Within r2SCAN, an O atom (bonded to 1 In, 1 Ga and 1 Zn; 2.91 Å from the defect) at interstitial H (charge -1; as a hydroxyl; nearest metals Ga at 2.5 Å, Zn at 2.7 Å, In at 2.8 Å, In at 3.1 Å and In at 3.1 Å) in low-density non-crystalline InGaZnO4 (mass density 4.75 g/cm³) (remark: not checked against measurements; a learned potential made the glass; metals trap two of the electrons, and in HSE06 such forms are almost never as stable as charge +1; includes a lasting rearrangement of the glass; without the cell's charged background, about 0.2 eV higher per unit of positive charge; with the core hole its sign may differ) is found to have an initial-state O 1s core-level shift (CLS) from the mean O binding energy in the defect-free film of 0.06 eV and a ΔE_B(O 1s, initial state) with respect to the same site in the defect-free cell of 0.14 eV.